Crystal  System  Functional  Remark  Result
Sn_In with added H near the a-Al₂O₃/a-In₃GaZn₂O₈ interface  2.4 Å into the amorphous In3GaZn2O8 from interface 1  DFT (r2SCAN)  one site in one model; this method missed its lab check  O–H bond length in charge state +2 0.972 Å; harmonic ν(O-H) at charge state +2 3648 cm⁻¹; O-H stretching-mode wavenumber including anharmonicity, charge state +2 3462 cm⁻¹; harmonic O-D stretch wavenumber at charge state +2 2656 cm⁻¹; anharmonic fundamental O–²H stretch wavenumber, charge state +2 2557 cm⁻¹
near-interface O vacancy with both H and F added, for a-SiO₂ on a-InGaZnO₄  0.8 Å into the amorphous InGaZnO4 from interface 1  DFT (r2SCAN)  one site in one model; this method missed its lab check  O–H bond length in charge state +2 0.993 Å; harmonic ν(O-H) at charge state +2 3247 cm⁻¹; O-H stretching-mode wavenumber including anharmonicity, charge state +2 2937 cm⁻¹; harmonic O-D stretch wavenumber at charge state +2 2364 cm⁻¹; anharmonic fundamental O–²H stretch wavenumber, charge state +2 2202 cm⁻¹
Ti on In's site with added H near the interface of amorphous Al2O3 on bixbyite In2O3(001)  3.7 Å into the bixbyite In2O3 from interface 1  DFT (r2SCAN)  one site in one model; this method missed its lab check  O–H bond length in charge state +2 0.991 Å; harmonic ν(O-H) at charge state +2 3215 cm⁻¹; O-H stretching-mode wavenumber including anharmonicity, charge state +2 2904 cm⁻¹; harmonic O-D stretch wavenumber at charge state +2 2340 cm⁻¹; anharmonic fundamental O–²H stretch wavenumber, charge state +2 2177 cm⁻¹
near-interface O vacancy with both H and F added, for a-Al₂O₃ on a-InGaZnO₄  1.5 Å into the amorphous InGaZnO4 from interface 1  DFT (r2SCAN)  one site in one model; this method missed its lab check  O–H bond length in charge state +2 0.999 Å; harmonic ν(O-H) at charge state +2 2967 cm⁻¹; O-H stretching-mode wavenumber including anharmonicity, charge state +2 2488 cm⁻¹; harmonic O-D stretch wavenumber at charge state +2 2160 cm⁻¹; anharmonic fundamental O–²H stretch wavenumber, charge state +2 1917 cm⁻¹
Al on Ga's site with added H near the interface of amorphous HfO2 on amorphous InGa3Zn2O8  1.1 Å into the amorphous InGa3Zn2O8 from interface 1  DFT (r2SCAN)  one site in one model; this method missed its lab check  O–H bond length in charge state +1 0.977 Å; harmonic ν(O-H) at charge state +1 3432 cm⁻¹; O-H stretching-mode wavenumber including anharmonicity, charge state +1 3143 cm⁻¹; harmonic O-D stretch wavenumber at charge state +1 2498 cm⁻¹; anharmonic fundamental O–²H stretch wavenumber, charge state +1 2346 cm⁻¹
Al_Ga with added H near the a-Al₂O₃/a-InGa₃Zn₂O₈ interface  2.1 Å into the amorphous InGa3Zn2O8 from interface 1  DFT (r2SCAN)  one site in one model; this method missed its lab check  O–H bond length in charge state +1 0.999 Å; harmonic ν(O-H) at charge state +1 3087 cm⁻¹; O-H stretching-mode wavenumber including anharmonicity, charge state +1 2739 cm⁻¹; harmonic O-D stretch wavenumber at charge state +1 2248 cm⁻¹; anharmonic fundamental O–²H stretch wavenumber, charge state +1 2066 cm⁻¹
V_O + 2 H near the a-HfO₂/a-In₂O₃ interface  2.0 Å into the amorphous HfO2 from interface 1  DFT (r2SCAN)  one site in one model; the passivant doesn't stay bonded at the defect; this method missed its lab check  O–H bond length in charge state +4 1.026 Å; harmonic ν(O-H) at charge state +4 2472 cm⁻¹; harmonic O-D stretch wavenumber at charge state +4 1799 cm⁻¹; anharmonic fundamental O–²H stretch wavenumber, charge state +4 1369 cm⁻¹
V_O + 2 H near the a-Al₂O₃/a-InGaZn₄O₇ interface  2.2 Å into the amorphous InGaZn4O7 from interface 1  DFT (r2SCAN)  one site in one model; the passivant doesn't stay bonded at the defect; this method missed its lab check  O–H bond length in charge state +4 0.984 Å; harmonic ν(O-H) at charge state +4 3381 cm⁻¹; O-H stretching-mode wavenumber including anharmonicity, charge state +4 3114 cm⁻¹; harmonic O-D stretch wavenumber at charge state +4 2462 cm⁻¹; anharmonic fundamental O–²H stretch wavenumber, charge state +4 2320 cm⁻¹